In3GaSe4 (P3m1), neutral In vacancy (site 3 of 3), 32-atom cell, from the pure elements by PBE+D3(BJ) => formation energy 2.54 eV
ZnIn2 (I4/mcm), (101) surface, 8.4 Å film by GGA-PBEsol => surface energy 0.58 J/m²
hexagonal BaMg2(10-10) slab (No. 194), thickness t = 16.8 Å by r²SCAN (remark: doubtful: it includes the strain energy of another functional's geometry) => surface energy 0.48 J/m²
rhombohedral niobium diselenide (No. 166), atomically thin sheet, 4 monolayers by PBE+D3(BJ) => density of states within about 0.2 eV of the Fermi level 0.591 states/eV per atom
orthorhombic Ge5Si(010) slab (No. 44), 12.1 Å film with H-terminated surfaces by r²SCAN => electron affinity 3.41 eV
rhombohedral Ga4PAs2Sb (No. 160), tellurium atom occupying an antimony lattice site (Te_Sb), on 1 of 4 sublattice sites by GGA-PBEsol => lattice constant a 4.064 Å, lattice constant c 39.72 Å, mean distance from the doped site to its 4 nearest neighbours 2.684 Å, change in volume per atom 1.002 %
rutile titanium dioxide(001) slab, thickness t = 5.9 Å by LDA (remark: doubtful: it includes the strain energy of another functional's geometry) => surface energy 1.41 J/m² [measured: TiO2 (rutile, P42/mnm): mean surface energy 2.2 J/m² (surface enthalpy)]
Al2O3 (R-3), Ge substituting for Al (site 2 of 3), 6.25% Ge by GGA-PBE => net spin moment of the cell 0.998 μB, largest spin moment on one atom 0.368 μB
MnFeB2, (100) thin film, ~7 Å thick, indexed on the ordered crystal's axes, outermost Fe replaced by V by r²SCAN => computed band gap 0.00 eV
orthorhombic Ta2W2Mo(010) slab (No. 42), thickness t = 4.6 Å by GGA-PBE (remark: doubtful: it includes the strain energy of another functional's geometry) => surface energy 2.84 J/m²
tetragonal GeSi2C2Sn(100) slab (No. 119), thickness t = 6.9 Å by r²SCAN => surface energy 1.42 J/m²
monoclinic Ti2S3Se (No. 8), atomically thin sheet, 3 monolayers by PBE+D3(BJ) => computed band gap 0.16 eV